clean bixbyite Y2O3(111) surface, surface Y atom (bonded to 5 O, and to Cl of the adsorbate; 0.9 Å below the adsorbate-free surface's top heavy atom; one of 3 alike) beside reacted HCl (split into Cl (on Y) and H (on O)), coverage = 0.52/nm2 / HSE06 ΔSCF on r2SCAN+rVV10 geometries (remark: its lab check passed, but had no case like this; other products may be lower; less sure for a transition metal in a compound) / Y 3d5/2 binding energy shift relative to the substrate peak 0.33 eV